First-principles data

[r2SCAN+rVV10] short-circuited TiB2(0001)/Al0.75Sc0.25N(0001)/TiB2(0001) capacitor with a wurtzite film and B-terminated electrodes, 8 cation planes thick, ordered alloy with zigzag chains of the rarer cation, AlB2-type TiB2 strained to fit the film, abrupt single-domain model, at the interface that the polarization points away from (remark: not checked against measurements; the electrode is strained by up to 6.8%): areal density of contacts from the film's N to the electrode's B = 11.1 per nm², shortest length of contacts from the film's N to the electrode's B = 1.57 Å, mean length of contacts from the film's N to the electrode's B = 1.58 Å, areal density of contacts from the film's Sc to the electrode's B = 16.7 per nm², shortest length of contacts from the film's Sc to the electrode's B = 2.65 Å, mean length of contacts from the film's Sc to the electrode's B = 2.80 Å